Calculated properties

Mg6AlIn (P4/mmm) / GGA-PBEsol / bulk elastic modulus: 45 GPa
Ag2ZnZr (I-4m2) / GGA-PBEsol / bulk elastic modulus: 125 GPa
SnHf4PN2 (P-6m2) / HSE / bulk elastic modulus: 178 GPa
GaCuLaSr (F-43m) / HSE / bulk elastic modulus: 42 GPa
Zn3Ni3Pt3ZrHf2 (Imm2) / GGA-PBEsol / bulk elastic modulus: 182 GPa
Zn2TaTi3 (P-3m1) / PET-MAD-S 1.6 (machine-learned potential) / bulk elastic modulus: 118 GPa
SrBaSi4 (C2221) / r²SCAN / bulk elastic modulus: 60 GPa
CuCs5O2Te (P4/mmm) / PET-OMat-S (machine-learned potential) / bulk elastic modulus: 17 GPa